Computed values

vapor-phase elimination of atomic I from SiHClBrI to give SiHClBr; ωB97M-V//ωB97X-D3(BJ) (remark: not checked against measurements); D_0: 3.08 eV
4H-silicon carbide, $\mathrm{V_{C}}$–$\mathrm{V_{Si}}$, carbon and silicon sites both quasi-cubic, net magnetic moments of 1 and 0 μB for charge states -1 and -2 respectively, charge state -2 in a metastable configuration; r2SCAN + one-dimensional multiphonon theory with HSE06 coupling (remark: such values missed their lab check badly, and real capture can be far faster); direct NMP electron capture cross section, 300 K, charge state -1: 2.4e-18 cm²
a-InGaZnO (In:Ga:Zn = 3:1:2), O atom (neighbours Ga at 1.90 Å (which has 4 O), Zn at 1.96 Å (3 O), Zn at 2.08 Å (4 O), In at 2.26 Å (5 O); 2.98 Å from the defect) at an O vacancy (charge +2; the missing O was bonded to 1 In and 2 Zn; nearest metals Zn at 2.2 Å, In at 2.6 Å, Zn at 2.9 Å, Zn at 3.2 Å and In at 3.2 Å); HSE06 on r2SCAN geometries (remark: such values missed their lab check; a learned potential made the glass); ¹⁷O C_Q: 2.58 MHz; quadrupolar asymmetry: 0.62
monoclinic zirconia (space group P2$_{1}$/c), point defect $\mathrm{Ti_{Zr}}$, charge +2, spin 1, about C1 symmetry, nucleus: O with 3 Zr at 2.02 to 2.24 Å, 2.73 Å from the atom with the most spin; r2SCAN on HSE06 geometries (remark: a lower, rearranged state exists; in a test radical the isotropic part was over 25% off the all-electron value); ¹⁷O isotropic hyperfine coupling constant: -8.27 MHz; A$_{dip}$(¹⁷O) (A∥ = A$_{iso}$ + 2A_dip): 3.79 MHz
rock salt GaN with Ca on 12.5% of the cation sites and Hf on 12.5% of the cation sites, stress-free, one quasi-random Ga36Ca6Hf6N48 cell; r2SCAN+rVV10; average QTAIM atomic charge of Ga: 1.64 e; average QTAIM atomic charge of Hf: 2.42 e; average QTAIM atomic charge of Ca: 1.46 e; average QTAIM atomic charge of N: -1.72 e
(Mg, Ta)-codoped w-GaN with Mg on 16.7% and Ta on 8.33% of cation sites, zero external stress, random alloy modelled by one Ga$_{36}$Mg$_{8}$Ta$_{4}$N$_{48}$ SQS; r²SCAN (remark: not checked against measurements); static k value perpendicular to the c-axis at fixed strain: 10.13; c-axis static dielectric constant, strain-clamped: 11.39
Ge (Fd-3m) with Bi on 0.463% of the Ge sites (2.0×10²⁰ cm⁻³), periodic array of neutral dopants, at the undoped r2SCAN lattice, no spin-orbit coupling, conduction band edge taken at L; LAK on r2SCAN geometries (remark: not checked against measurements); doping-induced energy shift of the bottom level of the split CB edge manifold: -0.105 eV; unfolded spectral weight of the lowest component of the split conduction band minimum: 23 %; shift of the second-lowest split CBM level upon doping: -0.014 eV; fraction of conduction-band-edge spectral weight in the second lowest of the split levels: 75 %
amorphous Ga-Zn oxide (Ga:Zn = 5:1), Ga atom (bonded to 4 O; 3.76 Å from the defect) at interstitial H (charge -1; as a hydroxyl; nearest metals Ga at 2.5 Å, Ga at 2.6 Å, Ga at 2.6 Å, Ga at 2.7 Å and Ga at 2.8 Å); HSE06 on r2SCAN geometries (remark: such values missed their lab check; a learned potential made the glass; metals trap two of the electrons, and in HSE06 such forms are almost never as stable as charge +1); ⁷¹Ga quadrupolar coupling constant C_Q: -26.0 MHz
gas-phase DEA reaction AlH(AsH$_{3}$) + e⁻ → Al(AsH$_{3}$) + H⁻; ωB97M-V//ωB97X-D3(BJ) (remark: not checked against measurements; the neutral has a lower form); minimum energy thermochemically required for the reaction at 0 K: 2.34 eV
amorphous oxide of In and Ga in the atomic ratio 2:1, In atom (bonded to 6 O at 2.10 to 2.42 Å), defect-free, melt-quenched sample 1; LAK on r2SCAN geometries (remark: such values missed their lab check, which had only other elements; a learned potential made the glass); nuclear quadrupole interaction constant C_Q(¹¹⁵In): 218 MHz
O-precovered Ru(0001) (0.25 ML, hcp sites, 2×2), surface Ru atom (bonded to 9 Ru, and to N of the adsorbate; 1.2 Å below the adsorbate-free surface's top heavy atom) beside intact adsorbed benzotriazole, areal coverage of 0.99 per square nanometer; r2SCAN ΔSCF on r2SCAN+rVV10 geometries (remark: its lab check passed, but had no case like this); Ru 3d5/2 core-level binding energy (CLBE, Fermi-level reference, aligned to one measured peak): 279.72 eV; Ru 3d5/2 binding energy shift relative to the substrate peak: -0.27 eV; initial-state component of the Ru 3d5/2 binding energy shift with respect to the substrate line: -0.28 eV; relaxation contribution to the Ru 3d5/2 chemical shift with respect to the substrate peak: 0.01 eV
gaseous MnO2Cl⁻, quartet, anion of: chlorodioxomanganese; PBE0-D3(BJ)//ωB97X-D3(BJ) (remark: a ground state's spin is unsure); E$_{el}$(doublet) − E$_{el}$(quartet): 0.41 eV
chlorine-terminated silicon (111) surface (one Cl per topmost atom) after replacing 7.8 chlorine atoms per square nanometer with fluorine, recoil ejection of SiF from the surface, 1.15 nm² cell, 0 K, initial velocity along the outward normal given to the whole SiF unit, which is anchored by 3 Si-Si bonds and whose Si sits 1.61 Å below the top atom; PBEsol on r2SCAN geometries (remark: the same calculation in r2SCAN missed its lab check on differences between elements' cohesive energies); frozen-fragment dissociation energy for loss of neutral SiF: 5.89 eV
a-InGaZnO (In:Ga:Zn = 1:4:1), Ga atom (bonded to 4 O; 3.41 Å from the defect) at an O vacancy holding two H (charge 0; as two H on metals; the missing O was bonded to 3 Ga; nearest metals Ga at 1.8 Å, Ga at 2.0 Å, Ga at 2.4 Å, Ga at 2.8 Å and Zn at 3.2 Å); r²SCAN (remark: such values missed their lab check; a learned potential made the glass); ⁷¹Ga quadrupolar coupling constant C_Q: -10.0 MHz; quadrupolar asymmetry: 0.73
gas-phase ion-pair formation e⁻ + CaMe2 → CaMe⁺ + CH3⁻ + e⁻; B2GP-PLYP-D3(BJ)//ωB97X-D3(BJ) (remark: not checked against measurements); minimum energy thermochemically required for the reaction at 0 K: 7.56 eV
aqueous equilibrium [CeF3(H2O)3] + F⁻ + H2O ⇌ [CeF4(H2O)4]⁻; r2SCAN-D4/SMD//B3LYP-D4 with 12 explicit outer waters (remark: the same calculation in ωB97M-V/SMD missed its lab check; the method's mean absolute error on like measurements is 1.9 log units; Ce's f orbital was held fixed, which can move it by several kJ/mol); log stability constant (log₁₀ K) at 25 °C: 2.1
α-cristobalite SiO2(101) with 4.9 single silanols per nm², O atom (in Cl3H2HfO3Sn; bonded to H and Sn; accepting an H bond from O) of the adsorbed product of the step Sn-O-H* + HfCl4 → Sn-O-HfCl3* + HCl (earlier: SnCl4 binds at O-H and loses Cl as HCl, then H2O replaces the grafted group's Cl with OH, releasing HCl (three times)), coverage 0.61 per nm²; r2SCAN on r2SCAN+rVV10 geometries (remark: the product may have lower forms); Bader atomic charge q(O) in the electronic ground state: -1.27 e; QTAIM charge of O in the presence of the core hole, including the hole's charge: -0.91 e; Bader electron gain ΔN of the adsorbate in response to core ionization (overestimates the transferred charge): 0.17
dissociation step MoO(NH$_{3}$)(ad) → MoO(ad) + NH$_{3}$(ad) on β-Mo$_{2}$N(001) with mixed Mo/N termination; RPBE//rev-vdW-DF2 (remark: this method puts whole depositions too far uphill; the program warned about an electronic state); surface reaction energy ΔE, each adsorbate in its own cell: 0.29 eV
(001)-oriented polar orthorhombic Hf$_{0.5}$Zr$_{0.5}$O$_{2}$ (space group Pca2_1) between short-circuited (110)-oriented molybdenum electrodes, t = 8 cation layers, ordered alloy, bcc Mo strained to film, monodomain, abrupt interfaces, P = 0 for cubic fluorite, +1/6 O per outermost cation at top interface, P down (away from top); PBEsol with a finer k-mesh on r2SCAN+rVV10 geometries (remark: the same calculation in HSE06 missed its lab check); n-type SBH (polarization away from the interface): 1.23 eV; Φ$_{n}$ (P pointing toward the interface): 1.31 eV; hole barrier height for polarization directed away from the interface: 2.80 eV; hole barrier height for polarization directed toward the interface: 2.73 eV
Pb substituting for S in free-standing monolayer 2H-WS$_{2}$; rev-vdW-DF2 (remark: such values missed their lab check); transition level ε(2+/+) measured from the VBM: -0.71 eV; transition level ε(2+/+) measured down from the CBM: 2.57 eV; (+2/+1) transition level referenced to vacuum: -6.64 eV; transition level ε(+/0) measured from the VBM: 0.29 eV; transition level ε(+/0) measured down from the CBM: 1.58 eV; (+1/0) transition level referenced to vacuum: -5.64 eV
TiTaN2 (space group I41/amd), Ru migration by the vacancy mechanism, an ordered alloy, on N's site, paired with a vacancy of N; PBEsol on r2SCAN geometries (remark: not checked against measurements; activation energies built on it missed their lab check); activation energy for migration in three dimensions: 2.29 eV; highest saddle-point energy for solute jumps, relative to the most stable solute–vacancy pair: 2.29 eV
adsorbate-free Co(0001), C atom (bonded to H, C and N, and to Co of the surface; one of 2 alike) of intact adsorbed pyrrole, areal coverage of 1.19 per square nanometer; PBEsol ΔSCF on r2SCAN+rVV10 geometries (remark: not checked against measurements); core-level C 1s binding-energy shift (relative to C bonded to H, N and C in gaseous pyrrole, after adding the adsorbate-free surface's work function): -0.32 eV
clean molybdenum (110) surface, reaction [C4H9S]* + Mo(C6H6)2 → [C4H9S]Mo(C6H6)* + C6H6 at a full inhibitor layer of butanethiol (bound by BuSH → C4H9S* + ½ H2; 5.9 per nm²), lateral cell area 1.54 nm², under 10 Pa of gas; transition-state theory on optB88-vdW//r2SCAN+rVV10 (remark: not checked against measurements; a structure isn't fully relaxed; from a constrained structure, not a true saddle; the final products' energy is unknown; with estimated vibrations); common logarithm of the net per-site reaction rate in s⁻¹ at 150 °C, competition from other reactions ignored: -77.1; common logarithm of the net per-site reaction rate in s⁻¹ at 250 °C, competition from other reactions ignored: -62.5; common logarithm of the net per-site reaction rate in s⁻¹ at 350 °C, competition from other reactions ignored: -52.6
amorphous oxide of Ga and Zn in the atomic ratio 1:2, O atom (bonded to 1 Ga and 2 Zn; 2.75 Å from the defect) at an O vacancy (charge 0; the missing O was bonded to 2 Ga and 1 Zn; nearest metals Ga at 1.5 Å, Ga at 1.6 Å, Zn at 2.0 Å, Zn at 2.7 Å and Zn at 3.6 Å); HSE06 on r2SCAN geometries (remark: such values missed their lab check; a learned potential made the glass); ¹⁷O C_Q: 5.01 MHz
neutral Nb atom interacting with a neutral Xe atom in vacuum, energies in the center-of-mass system, collision at zero impact parameter, lowest state found; scalar-relativistic CCSD(T) (remark: not checked against measurements); apsis of the collision at 1 eV: 2.399 Å; apsis of the collision at 3 eV: 2.177 Å; apsis of the collision at 10 eV: 1.889 Å; apsis of the collision at 30 eV: 1.597 Å; apsis of the collision at 100 eV: 1.273 Å; apsis of the collision at 300 eV: 0.981 Å
m-hafnium oxide, point defect $\mathrm{Re_{Hf}}$, total magnetization (μB): 2 for q = +1, 3 for q = 0; HISS (remark: a lower electronic state was found; the host also self-traps holes; such values missed their lab check); emission linewidth at 0 K for hole capture by the 0 charge state: 0.48 eV
gaseous Ir(acac)(CO), acac: acetylacetonate; ωB97X-D3(BJ); net dipole moment: 4.44 D
rutile TiO$_{2}$ with 2 Ti replaced by Y and 1 by Mo in a supercell of 8 formula units, minimum-energy arrangement among those tried, cell and ions relaxed to zero stress, Imm2, a ≤ b along the undistorted rutile axes, single-domain state, fixed cell, 0 K; r2SCAN+rVV10 with PBEsol's Born charges and ε∞ (remark: this method missed its lab check; the cell is polar, so this may be a frozen ferroelectric's response; undoped rutile TiO2 comes out much too soft); large-signal permittivity along b over ±1 MV/cm: 40.3; field-induced polarization at 1 MV/cm along the b axis, for the stiffer field polarity: 3.45 μC cm⁻²; ESD at 1 MV/cm along b (stiffer bias polarity): 1.70 J/cm³; b-axis polarization induced by a 1 MV/cm field of the softer polarity: 3.50 μC cm⁻²; energy stored per unit volume in a 1 MV/cm field along the softer of the ±b directions: 1.74 J/cm³
amorphous Al$_{2}$O$_{3}$ surface bearing 7.2 OH groups per nm², reaction O-H* + Ru(cymene)(chd) → O-Ru(chd)(cymene·H)* (Ru(cymene)(chd) = (1,3-cyclohexadiene)(p-cymene)ruthenium), 1.11 nm² supercell; optB88-vdW//r2SCAN+rVV10 (remark: r2SCAN+rVV10 missed its lab check on barriers; a lower path may exist; an approximate top, which may be no true saddle; crowded by its periodic images; one patch of a glass that a learned potential made; the slab has a lower form); E$_{TS}$ − E(separated reactants): 0.42 eV
a-InGaZnO (In:Ga:Zn = 2:1:2), In atom (bonded to 5 O at 2.06 to 2.23 Å), defect-free, melt-quenched sample 4; r2SCAN with semicore states (remark: such values missed their lab check, which had only other elements; a learned potential made the glass); nuclear quadrupole interaction constant C_Q(¹¹⁵In): 94 MHz
gaseous Nb(vinyl)Cl4, name: tetrachloro(vinyl)niobium; binary-encounter-Bethe (BEB) theory on Hartree-Fock orbitals with an ωB97M-V threshold (remark: not checked against measurements; Hartree-Fock's electronic state may differ from DFT's); Maxwell-averaged electron ionisation rate coefficient ⟨σv⟩ at T$_{e}$ = 2 eV: 3e-16 m³/s; Maxwell-averaged electron ionisation rate coefficient ⟨σv⟩ at T$_{e}$ = 3 eV: 3.1e-15 m³/s; Maxwell-averaged electron ionisation rate coefficient ⟨σv⟩ at T$_{e}$ = 5 eV: 2.3e-14 m³/s; Maxwell-averaged electron ionisation rate coefficient ⟨σv⟩ at T$_{e}$ = 10 eV: 1.3e-13 m³/s
third transition state in the aqueous cleavage of the Si-O bond of Si(OSiH3)2(OCH3)-OSiH3 (a cluster model of SiO2) by HF with H3O⁺, 3 further explicit waters, etchant at 1 mol/L, its parts already together, associative path; at this point: Si-O breaks; ωB97M-V/SMD//B3LYP-D4; Wiberg index of the scissile Si–O bond to the leaving group: 0.23; charge of the central Si in Knizia's intrinsic atomic orbital scheme: 1.94 e; net atomic charge of the leaving O from IAO population analysis: -0.85 e